Calculated properties

CaScSe$_2$ (P4/nmm), (100) face, thickness t = 6.0 Å / DFT-HSE06 / electron work function 2.9 eV
WMo$_4$Si$_3$ (I4/mcm), (101) face, thickness t = 6.6 Å / DFT-HSE06 / electron work function 4.4 eV
Sc$_2$AgGa$_2$ (C2/m), (010) face, thickness t = 8.5 Å / r2SCAN+SOC / electron work function 4.0 eV
Ba$_5$AuAg$_4$ (P4/mmm), (110) face, thickness t = 8.5 Å / HISS / electron work function 2.4 eV
ordered Hf$_{0.6}$Zr$_{0.4}$C (I4/mmm), (110) face, thickness t = 6.9 Å / HISS / electron work function 3.8 eV
TiNi$_3$Zn$_2$ (P$\bar{3}$m1), (10$\bar{1}$0) face, thickness t = 10.6 Å / DFT-r2SCAN / electron work function 4.0 eV
uranium trisilicide (USi$_3$) (Pm$\bar{3}$m), (311) face, thickness t = 12.0 Å / LDA+SOC / electron work function 4.2 eV
ordered Hf$_{0.6}$Ti$_{0.4}$S$_2$, P$_{\mathrm{S}}$ center (site 3 of 5) in a sheet, substituted fraction x = 1/20 / vdW-DF (remark: doubtful) / electron work function 6.3 eV
Nb$_3$Ag$_2$ (I4/mmm), (110) face, thickness t = 9.5 Å / HISS / electron work function 4.5 eV
UOs$_2$ (P6$_3$/mmc), (10$\bar{1}$0) face, thickness t = 4.7 Å / DFT-HSE06 / electron work function 3.7 eV
MgLa$_2$Pt$_2$Al$_3$ (Cm), (010) face, thickness t = 10.8 Å / DFT-HSE06 / electron work function 3.8 eV
Ru4Ir5 (I4/mmm), (100) surface, 8.1 Å film / DFT-r2SCAN / electron work function 4.6 eV